Within WC, the (100) face of KAuS (potassium gold sulfide) [No. 63] (thickness t = 12.5 Å) is found to have a conduction band minimum below the vacuum level of 2.5 eV. an ordered Cd₀.₅Hg₀.₅S₀.₅Te₀.₅(112̄0) slab [No. 156] (thickness t = 6.6 Å) was studied in GGA-PBEsol, where its conduction band minimum below the vacuum level equals 4.2 eV.